{"formula": "Ba4PBiO", "sg": "I4mm", "case": "+0.75% [100]/[001] shear strain", "xc": "DFT-r2SCAN", "remark": "without LO-TO splitting", "highest Γ-point phonon frequency [cm-1]": 281}
{"formula": "KNaMg2As2", "sg": "P4mm", "xc": "DFT-HSE06", "calculated bandgap [eV]": 1.70}